Relaxed structures from a DFT study of interstitial O near the interface of monoclinic HfO2(001) on amorphous SiO2

They can include metastable forms and reference structures, such as a clean host or a free molecule. Learned potentials proposed many of the starting structures, and made any amorphous part.

A periodic cell (Hf100O357Si78, charge -1, net moment 1 μB), relaxed in HSE06:
535
Lattice="11.5873 11.5557 0 -11.3424 11.5557 0 0 0 26.6217" pbc="T T T"
O -0.966 1.835 0.11
O 0.53 4.083 0.055
O 2.879 8.648 0.102
O -3.524 8.847 0.1
O 7.944 8.842 0.11
O -8.014 11.326 0.091
O 3.455 11.326 0.095
O -0.844 13.396 0.108
O 0.656 15.641 0.052
O 3 20.203 0.087
O 1.183 6.735 0.217
O 1.302 18.293 0.21
O -5.189 15.711 0.308
O 6.281 15.707 0.304
O -1.825 5.295 0.524
O 0.588 9.311 0.522
O -8.566 13.857 0.512
O 2.904 13.856 0.513
O -1.701 16.854 0.529
O 0.712 20.865 0.512
O -3.889 11.822 0.619
O 7.583 11.821 0.617
O -6.016 7.025 0.744
Hf -5.779 11.414 0.683
Hf 5.693 11.412 0.683
O 5.458 7.024 0.76
Hf 3.664 18.342 0.948
Hf 3.55 6.787 0.953
Hf -1.469 9.02 0.977
Hf -1.343 20.577 0.979
Hf 0.783 2.234 1.229
Hf -3.706 4.489 1.245
Hf 0.907 13.791 1.225
Hf -3.589 16.05 1.248
Hf -2.221 12.352 1.409
Hf 9.247 12.351 1.415
Hf -6.618 14.754 1.395
Hf 4.85 14.753 1.393
Hf 0.128 5.586 1.589
Hf -9.061 10.103 1.552
Hf 2.409 10.105 1.562
Hf 0.251 17.145 1.588
Hf -4.65 7.997 1.667
Hf 6.823 7.999 1.683
O 3.614 4.908 1.759
O -10.149 11.875 1.781
O 1.318 11.875 1.779
O -3.032 14.25 1.81
O 8.439 14.247 1.82
O 3.738 16.461 1.752
O -5.618 9.736 1.877
O 5.855 9.739 1.889
O -0.839 7.354 1.998
O -0.714 18.914 2.005
O -3.728 6.173 2.445
O -1.339 10.695 2.4
O 10.126 10.695 2.398
O -5.875 13.009 2.359
O 5.593 13.005 2.361
O 0.907 3.778 2.545
O 1.028 15.335 2.541
O -3.599 17.728 2.462
O -8.186 8.361 2.558
O 3.287 8.358 2.571
O -0.644 1.745 2.745
O -2.852 8.672 2.707
O 8.617 8.674 2.724
O -0.522 13.304 2.737
O 1.674 6.272 2.823
O -7.613 10.969 2.779
O 3.857 10.965 2.788
O -5.041 15.579 2.823
O 6.424 15.573 2.818
O 1.799 17.829 2.817
O -1.146 5.115 3.222
O -7.801 14.415 3.227
O 3.668 14.413 3.225
O -1.014 16.678 3.23
O 1.251 9.744 3.274
O -3.2 12.121 3.279
O 8.263 12.116 3.284
O 1.368 21.299 3.269
O -5.583 7.588 3.473
O 5.89 7.588 3.493
Hf 2.618 4.623 3.701
Hf -1.974 6.973 3.704
Hf -6.634 9.355 3.741
Hf -11.128 11.561 3.666
Hf 0.336 11.562 3.657
Hf -4.2 13.852 3.688
Hf 7.267 13.851 3.694
Hf 2.739 16.177 3.695
Hf -1.849 18.53 3.715
Hf 4.839 9.355 3.754
Hf -7.382 12.614 4.035
Hf 4.093 12.615 4.037
Hf 1.77 7.933 4.135
Hf -2.802 10.304 4.097
Hf 8.667 10.308 4.11
Hf 1.886 19.492 4.13
Hf -0.61 3.356 4.164
Hf -5.155 5.694 4.161
Hf -0.486 14.911 4.159
Hf -5.026 17.249 4.179
O -4.815 10.04 4.444
O -9.412 12.353 4.415
O 2.059 12.353 4.404
O -2.61 3.022 4.522
O 4.323 5.392 4.476
O 6.656 10.037 4.464
O -2.49 14.601 4.502
O 4.437 16.95 4.464
O -0.24 7.564 4.554
O -0.121 19.12 4.566
O -0.92 10.561 5.043
O 10.542 10.565 5.048
O -5.486 12.883 5.028
O 5.987 12.877 5.038
O 1.303 3.643 5.1
O -3.256 5.939 5.092
O -7.831 8.263 5.144
O 1.427 15.198 5.097
O -3.124 17.493 5.116
O 3.646 8.258 5.159
O -2.51 8.397 5.349
O -7.092 10.731 5.339
O 4.38 10.729 5.349
O -0.189 13.027 5.333
O -0.312 1.478 5.352
O 2.071 6.078 5.408
O -4.738 15.341 5.382
O 6.727 15.34 5.377
O 2.186 17.637 5.405
O -2.389 19.948 5.375
O -0.973 4.395 5.943
O 1.363 8.966 5.918
O -3.187 11.306 5.913
O 8.281 11.315 5.935
O -7.751 13.602 5.904
O 3.72 13.6 5.902
O 1.478 20.532 5.914
O -5.521 6.608 6.01
O 5.957 6.595 6.047
O -0.847 15.94 5.953
Hf 1.587 1.749 6.307
Hf -0.615 8.619 6.337
Hf -5.189 10.973 6.286
Hf 6.282 10.97 6.306
Hf 1.718 13.295 6.284
Hf -2.863 15.613 6.347
Hf -0.494 20.183 6.349
Hf -2.988 4.059 6.351
Hf 3.929 6.356 6.377
Hf 4.047 17.917 6.366
Hf -8.37 9.667 6.74
Hf 3.106 9.659 6.745
Hf -1.44 11.973 6.712
Hf 10.02 11.998 6.737
Hf -6.029 14.314 6.719
Hf 5.449 14.31 6.727
Hf 0.771 5.057 6.787
Hf -3.78 7.359 6.761
Hf 0.893 16.624 6.789
Hf -3.642 18.906 6.797
O 2.126 11.441 7.026
O -9.349 11.453 7.042
O 4.362 4.535 7.14
O -4.754 9.143 7.079
O 6.717 9.126 7.099
O -2.377 13.789 7.12
O 4.484 16.09 7.125
O -0.15 6.853 7.214
O 9.12 13.823 7.183
O -0.029 18.414 7.233
O -0.586 10.274 7.64
O -5.141 12.608 7.648
O -0.477 21.846 7.642
O 1.657 3.36 7.71
O -2.906 5.674 7.727
O -7.482 7.967 7.737
O 6.33 12.605 7.668
O 1.767 14.907 7.704
O 3.998 7.954 7.762
O -2.773 17.208 7.767
O -6.69 10.523 7.916
O 4.785 10.516 7.928
O 0.223 12.842 7.943
O 0.09 1.307 7.98
O 2.445 5.913 8.032
O -2.116 8.194 8.011
O -4.324 15.178 7.985
O 7.143 15.18 7.981
O 2.566 17.469 8.026
O -1.987 19.745 8.036
O 2.014 9.303 8.504
O -2.518 11.633 8.511
O 8.958 11.663 8.549
O -7.065 13.991 8.536
O 4.401 13.988 8.534
O 2.122 20.868 8.501
O -0.326 4.693 8.591
O -4.841 7.04 8.582
O -0.189 16.257 8.61
O 6.661 7.028 8.672
Hf -5.804 8.809 8.918
Hf 5.668 8.805 8.937
Hf -10.395 11.123 8.89
Hf 1.084 11.113 8.872
Hf -3.435 13.423 8.893
Hf 3.302 4.197 8.974
Hf -1.246 6.503 9.043
Hf 8.049 13.47 8.96
Hf 3.44 15.761 8.963
Hf -1.117 18.061 9.071
Hf -6.656 12.152 9.282
Hf 4.837 12.154 9.289
Hf 0.095 2.911 9.445
Hf -4.376 5.246 9.419
Hf 2.492 7.548 9.44
Hf -2.09 9.819 9.357
Hf 9.374 9.841 9.364
Hf 0.279 14.444 9.371
Hf -4.248 16.755 9.438
Hf 2.595 19.117 9.434
O 2.827 11.827 9.635
O -4.078 9.525 9.713
O 7.389 9.514 9.723
O -8.651 11.828 9.654
O -1.707 13.999 9.846
O 5.195 16.448 9.829
O 0.524 7.083 9.894
O -6.251 16.442 9.854
O 0.645 18.635 9.916
O -1.865 2.463 10.003
O -0.203 10.124 10.198
O -4.761 12.403 10.236
O -0.083 21.649 10.193
O 1.992 3.171 10.309
O -2.489 5.378 10.299
O -7.08 7.759 10.348
O 6.735 12.387 10.267
O 2.143 14.731 10.298
O 4.425 7.737 10.384
O -2.378 16.913 10.392
O -6.336 10.235 10.486
O 5.138 10.223 10.506
O 0.576 12.53 10.55
O -4.004 14.839 10.522
O 7.381 14.891 10.541
O 0.445 0.981 10.575
O 2.837 5.599 10.631
O 2.951 17.156 10.629
O -1.779 7.932 10.715
O -1.653 19.433 10.746
O 2.092 8.796 11.094
O -2.493 10.936 11.132
O 4.443 13.149 11.065
O -7.026 13.166 11.066
O 2.223 20.359 11.107
O -4.824 6.374 11.25
O 8.973 10.88 11.151
O -0.086 15.415 11.249
O -0.22 3.994 11.279
Hf -9.034 12.757 11.537
Hf 2.444 12.761 11.504
O -4.617 17.656 11.507
Hf 4.716 5.925 11.618
Hf 7.055 10.411 11.617
Hf -4.43 10.483 11.578
Hf -2.119 15.161 11.576
Hf 4.834 17.48 11.576
Hf -2.327 3.802 11.717
Hf 0.124 8.159 11.69
Hf 0.243 19.767 11.713
Hf -0.699 11.452 11.842
Hf 6.275 13.72 11.81
Hf -5.216 13.754 11.785
Hf -7.607 9.443 11.875
Hf 3.842 9.451 11.885
Hf 10.762 11.479 11.874
Hf 1.56 4.597 12.037
Hf 1.685 16.135 12.034
O -8.451 11.109 12.298
O 2.977 11.113 12.299
Hf -3.052 7.142 12.415
O 7.502 8.709 12.388
O -4.06 8.822 12.415
Hf -2.919 18.557 12.391
O -6.313 15.411 12.475
O 5.158 15.4 12.484
O -3.604 5.206 12.637
O 1.48 6.866 12.592
O 1.591 18.394 12.583
O -0.495 9.715 12.703
O -0.295 21.333 12.736
O 2.567 2.886 12.831
O -1.703 13.17 12.769
O 2.679 14.431 12.833
O 7.269 12.074 12.943
O -4.144 12.221 12.865
O -1.011 6.663 12.991
O -7.452 7.682 12.975
O 4.003 7.718 13.002
O 9.783 12.86 12.993
O 7.783 14.397 13.03
O -3.715 14.61 13.027
O 5.396 10.448 13.093
O -6.04 10.534 13.059
O -1.991 16.469 13.088
O -10.592 12.176 13.165
O 0.802 12.179 13.154
O -0.848 18.587 13.188
O 3.356 5.4 13.261
O 3.419 16.917 13.268
Si -7.333 14.678 13.533
Si 4.135 14.656 13.531
O -1.725 4.204 13.562
Si 2.736 6.866 13.605
O 4.916 13.142 13.595
O -6.548 13.17 13.597
Si -3.084 13.24 13.622
Si 2.857 18.41 13.584
Si 8.378 13.057 13.703
O 0.597 16.293 13.655
O 0.765 4.779 13.81
Si -0.753 17.097 13.942
Si -0.718 5.346 14.039
Si -6.306 11.621 14.22
Si 5.147 11.585 14.224
O 1.587 9.826 14.279
O 1.762 21.369 14.291
O -3.159 7.129 14.422
O -3.241 18.462 14.383
Si -10.607 11.271 14.49
Si 0.825 11.287 14.484
O -0.694 11.024 15.035
O 3.864 11.091 15.035
O 2.307 7.404 15.073
O 10.828 10.987 15.089
O -7.536 11.082 15.072
O 4.002 15.036 15.055
O -7.42 15.079 15.051
O 2.458 18.944 15.063
O -3.126 13.217 15.247
O 8.274 13.124 15.326
O 6.19 11.743 15.438
O -5.193 11.794 15.368
Si 1.613 8.795 15.539
O -0.929 16.881 15.545
Si 1.78 20.338 15.548
O -0.831 5.492 15.648
O 9.014 9.074 15.589
O -2.515 9.234 15.847
O -9.816 11.943 15.758
O 1.603 11.956 15.756
Si -3.076 19.189 15.79
Si -3.148 7.723 15.883
O 0.063 8.663 15.969
O 0.243 20.185 16.003
Si -0.944 21.304 16.041
Si -1.06 9.845 16.094
Si -4.429 12.921 16.214
Si -8.538 11.111 16.315
Si 2.891 11.122 16.3
Si 6.961 12.883 16.27
O 6.812 7.84 16.443
O -5.317 14.276 16.432
O -4.648 7.796 16.462
O 6.081 14.245 16.461
Si -6.709 15.121 16.483
Si 4.698 15.098 16.495
O -8.949 9.573 16.685
O 2.468 9.588 16.676
O 4.801 5.138 16.793
O 4.88 16.673 16.784
O -2.276 18.409 16.997
O -2.367 6.901 17.066
Si -1.058 17.358 17.08
Si -1.102 5.91 17.165
O 10.261 10.311 17.535
O -7.779 14.498 17.506
O 3.615 14.498 17.527
O -0.981 10.489 17.558
O -7.899 11.851 17.587
O 3.539 11.856 17.569
O 0.322 18.057 17.553
O 0.197 6.686 17.738
O -6.862 7.676 17.668
O 4.612 7.681 17.68
O -4.098 12.304 17.672
O 7.279 12.313 17.747
Si -5.358 8.291 17.805
Si 6.121 8.287 17.81
Si 4.235 6.122 17.949
O -5.133 9.879 17.877
O 6.346 9.869 17.923
Si 4.353 17.674 17.943
O 2.659 5.973 18.169
O -1.295 16.213 18.249
O 2.779 17.532 18.177
O -1.336 4.713 18.28
Si -8.222 13.228 18.378
Si 3.204 13.211 18.393
O 1.551 1.703 18.72
Si -4.381 11.055 18.692
Si 7.042 11.059 18.763
O 1.638 13.2 18.764
Si 1.347 17.918 18.782
Si 1.284 6.404 18.881
Si -1.316 10.604 19.118
Si 10.091 10.61 19.094
O -4.793 7.696 19.216
O 6.696 7.658 19.204
O 5.014 5.627 19.272
O -2.932 10.637 19.312
O 5.157 17.185 19.255
O 8.496 10.708 19.402
O 10.89 11.961 19.458
O 1.452 19.292 19.602
O 1.499 7.745 19.737
O -0.603 11.941 19.656
O 4.134 13.246 19.696
O -7.303 13.27 19.689
Si -0.602 15.943 19.722
Si -0.675 4.405 19.754
O 0.723 5.224 19.833
O 0.791 16.764 19.764
Si 0.434 1.474 19.872
O -0.632 9.36 19.909
O 5.968 11.335 19.936
O -5.431 11.386 19.875
Si 0.544 13.03 19.949
O -0.36 2.857 20.044
O -0.265 14.41 20.045
O -0.567 20.976 19.96
Si -5.29 6.42 20.067
Si 6.171 6.404 20.071
O -4.041 5.454 20.345
O -3.939 16.976 20.347
Si 0.807 8.946 20.536
O -9.6 10.117 20.457
O 1.857 10.188 20.513
Si 0.879 20.483 20.499
Si -6.461 12.326 20.681
Si 4.979 12.335 20.716
O -1.629 4.861 20.983
O -1.527 16.416 20.964
O -10.107 12.542 21.216
O 1.367 12.611 21.302
O -5.989 6.815 21.484
O 5.485 6.808 21.491
O -7.607 11.526 21.543
O -5.464 13.261 21.526
O 6.009 13.287 21.5
Si -3.104 5.019 21.583
Si -9.213 11.224 21.588
O 3.847 11.577 21.628
Si -2.995 16.558 21.585
Si 2.243 11.277 21.662
O -6.098 15.74 22
O 5.367 15.751 21.995
O 0.712 20.029 22.049
O 0.587 8.513 22.081
O -3.57 15.143 22.187
O 7.895 15.162 22.183
Si -5.073 14.548 22.392
Si 6.395 14.563 22.384
Si 5.045 5.689 22.573
Si 5.166 17.254 22.57
O -3.154 6.205 22.709
O -3.041 17.746 22.708
O -9.698 10.591 23.022
O 3.55 5.818 23.103
O 1.754 10.626 23.084
O 3.672 17.379 23.102
Si 0.772 9.353 23.443
Si 0.9 20.887 23.406
O -5.457 5.842 23.858
O -5.281 14.023 23.917
O 6.182 14.023 23.904
O -5.337 17.386 23.865
O -0.535 21.385 23.935
Si -4.068 6.618 23.998
O -0.669 9.829 23.968
Si -3.948 18.162 24.002
O -4.352 8.179 24.252
O 7.112 8.167 24.261
O -1.213 12.263 24.338
O 10.254 12.257 24.336
O -0.223 2.981 24.422
O 1.705 4.685 24.363
O -0.101 14.54 24.419
O 1.828 16.235 24.355
O -3.175 10.412 24.488
O 8.301 10.392 24.486
Si 3.216 5.176 24.562
O 1.344 8.407 24.616
O -7.815 12.988 24.59
O 3.651 12.987 24.591
Si 3.338 16.73 24.556
O 1.464 19.957 24.597
O -0.759 5.494 24.76
Si -1.653 10.772 24.808
Si 9.824 10.759 24.796
O -0.635 17.051 24.761
Si -6.54 13.987 24.906
Si 4.928 13.986 24.901
O -7.207 15.444 24.928
O 4.262 15.444 24.921
Si 0.331 4.356 25.07
Si 0.456 15.914 25.067
Si -0.37 1.609 25.213
Si -0.246 13.17 25.213
O -3.321 6.04 25.317
Si -4.188 9.425 25.291
Si 7.284 9.415 25.296
O -3.196 17.584 25.319
O 3.45 6.221 25.71
O -5.515 10.214 25.707
O 5.959 10.209 25.712
O -10.213 12.625 25.674
O 1.254 12.631 25.677
O 3.565 17.772 25.707
Si -1.777 6.214 25.781
Si -1.654 17.769 25.783
O -1.318 7.719 26.01
Si -8.579 12.652 25.983
Si 2.889 12.651 25.985
O -1.198 19.275 26.009
Si 1.382 8.217 26.211
Si 1.503 19.773 26.195
O -1.493 10.768 26.424
O 9.982 10.756 26.412
O -6.141 13.389 26.375
O 5.33 13.387 26.37
